Compound, Case, Functional, Remark, Result
the reaction MoF2* → MoF* + F* on Mo/Si-terminated tetragonal MoSi2(110), -, harmonic transition-state theory on optB88-vdW//rev-vdW-DF2, the same calculation in rev-vdW-DF2 missed its lab check on barriers, "log10 of the forward rate constant in s⁻¹ (200 °C) 5.1; log10 of the forward rate constant in s⁻¹ (300 °C) 6.5; log10 of the forward rate constant in s⁻¹ (400 °C) 7.5; log10 of the backward rate constant in s⁻¹ (300 °C, per site at unit coverages) 8.6"
reaction dmap* → CH3CHCH2N(CH3)CH3* + O* on Al/Cu-terminated θ-CuAl2(101), dmap: 1-dimethylamino-2-propoxide, harmonic transition-state theory on optB88-vdW//rev-vdW-DF2, "the same calculation in rev-vdW-DF2 missed its lab check on barriers; the barrier may be too low, as DFT didn't follow the whole path", "log10 of the forward rate constant in s⁻¹ (200 °C) 2.5; log10 of the forward rate constant in s⁻¹ (300 °C) 4.3; log10 of the forward rate constant in s⁻¹ (400 °C) 5.7; log10 of the backward rate constant in s⁻¹ (300 °C, per site at unit coverages) -3.2"
reaction Mo(CH2CHCH2)Cp(CO)2* → Mo(CH2CHCH2)Cp(CO)* + CO* on Mo(321) precovered with 10.8 H per nm², 1.67 nm² of surface per periodic cell, harmonic transition-state theory on optB88-vdW//rev-vdW-DF2, "the same calculation in rev-vdW-DF2 missed its lab check on clean surfaces' barriers; an adsorbate's ring lies on the surface, and has nearly left its metal; the saddle has no imaginary mode on a rigid slab; may be too fast, as any rise to the separated fragments isn't counted", log10 of the forward rate constant in s⁻¹ (200 °C) 11.8; log10 of the forward rate constant in s⁻¹ (300 °C) 12.2; log10 of the forward rate constant in s⁻¹ (400 °C) 12.4
"SiH2I2* → SiHI2* + H* on NiSi(111) (Ni/Si-terminated) with 1.9 nm⁻² of preadsorbed N,N'-dimethylacetamidinate", "1.54 nm² cell, Me-amd: N,N'-dimethylacetamidinate", harmonic transition-state theory on RPBE//rev-vdW-DF2, "a pose with a barely broken bond is lower; an adsorbed state may be short-lived; it may split as it lands; the layer rearranges into a higher form than its reference, and a lower one may exist; the search may have missed a lower arrangement of the layer; getting through the layer probably has a higher barrier; only an estimate, as no saddle converged; the reactant is unbound in this method, so this means little", log10 of the forward rate constant in s⁻¹ (200 °C) 7.2; log10 of the forward rate constant in s⁻¹ (300 °C) 8.2; log10 of the forward rate constant in s⁻¹ (400 °C) 8.9
CHN(CH)CH2CHN* → CHN(CH)CHCHN* + H* on Co/Si-terminated CoSi2(110), -, harmonic transition-state theory on rev-vdW-DF2, this method missed its lab check on barriers, "log10 of the forward rate constant in s⁻¹ (200 °C) 5.4; log10 of the forward rate constant in s⁻¹ (300 °C) 6.8; log10 of the forward rate constant in s⁻¹ (400 °C) 7.8; log10 of the backward rate constant in s⁻¹ (300 °C, per site at unit coverages) 5.5"
"surface step CHCHCC* → C2H2* + C2* on silicon/titanium-terminated C54-TiSi2(131), cell axes a < b < c", -, harmonic transition-state theory on optB88-vdW//rev-vdW-DF2, the same calculation in rev-vdW-DF2 missed its lab check on barriers, "log10 of the forward rate constant in s⁻¹ (200 °C) -4.9; log10 of the forward rate constant in s⁻¹ (300 °C) -1.6; log10 of the forward rate constant in s⁻¹ (400 °C) 0.7; log10 of the backward rate constant in s⁻¹ (300 °C, per site at unit coverages) -1.4"
reaction Cu(P(CH3)3)(Cp)* + O* → Cu(cyclo[CCHCHCHCH])(P(CH3)3)* + OH* on Cu(111), -, harmonic transition-state theory on rev-vdW-DF2, this method missed its lab check on barriers, "log10 of the forward rate constant in s⁻¹ (200 °C, per site at unit coverages) 5.7; log10 of the forward rate constant in s⁻¹ (300 °C, per site at unit coverages) 6.9; log10 of the forward rate constant in s⁻¹ (400 °C, per site at unit coverages) 7.8"
Ru(acac)3* → Ru(acac)2* + acac* on C2H5-modified Ru(0001) (C2H5 coverage 3.1 nm⁻²), "1.59 nm² cell, acac: acetylacetonate", harmonic transition-state theory on RPBE//rev-vdW-DF2, "a lower path may have been missed; only an estimate, as no saddle converged; may be too fast, as any rise to the separated fragments isn't counted; the reactant is unbound in this method, so this means little", log10 of the forward rate constant in s⁻¹ (200 °C) -1.2; log10 of the forward rate constant in s⁻¹ (300 °C) 1.4; log10 of the forward rate constant in s⁻¹ (400 °C) 3.2